DFT results

Nb₂AgSe₄S₂ [C2/m] was studied in r²SCAN+rVV10, where its elastic shear modulus equals 19.1 GPa, its Young's modulus equals 49.3 GPa, its transverse contraction ratio equals 0.29, its density ρ equals 5.73 g/cm³, its modulus of hydrostatic compression equals 32.0 GPa and its elastic anisotropy index Aᵁ equals 4.6.